Crystal  Space group  System  Theory  Remark  Result
gaseous Ir(cod)⁻  -  anion of: (1,5-cyclooctadiene)iridium  ωB97M-V//ωB97X-D3(BJ)  -  lowest-energy spin multiplicity 3
wurtzite GaN  P63mc  Nb on Ga's site, charge +2, no free-carrier scattering, 1e20 defects/cm³  r2SCAN + T-matrix and Boltzmann transport  this method missed its lab check on dopants that give free carriers; the defect's scattering is probably a little low  κ_lat perpendicular to c at room temperature 160 W/(m·K); κph(300 K) along c 145 W/(m·K)
InAs (space group F-43m) doped with 6.6×10²⁰ cm⁻³ Ge occupying 3.7% of the In sublattice  -  periodic dopant array, charge state q = 0, cell fixed to the undoped r2SCAN+rVV10 lattice, no SOC  HSE06 on r2SCAN geometries  this method missed its lab check  computed Eg(doped) − Eg(undoped), taken between host-like band edges -0.269 eV
gas-phase ion-pair formation e⁻ + GeMe3(NSi2H6) → GeMe2(NSi2H6)⁺ + CH3⁻ + e⁻  -  -  ωB97M-V//ωB97X-D3(BJ)  not checked against measurements  thermochemical threshold at 0 K 9.45 eV